Computed values

Q: What does r²SCAN molecular dynamics give for one impact of a neutral 35 eV Ar atom on bare MgO(100) slab (incident along the normal, aimed at a point 0.1 Å from the highest Mg atom, on a line that passes 0.10 Å from Mg at the top and 0.09 Å from O 2.1 Å below the top, slab at 0 K) (remark: the total energy wasn't well conserved; one trajectory, not a mean)?
A: The highest recoil energy among the slab's magnesium atoms is 19.70 eV and the highest recoil energy among the slab's oxygen atoms is 16.50 eV.